Q: What does r2SCAN+U give for V<sub>2</sub>NpO<sub>6</sub> [C2/m, No. 12]?
A: The nearest-neighbour bond length d(V–O) is 1.85 Å and the nearest-neighbour bond length d(Np–O) is 2.24 Å.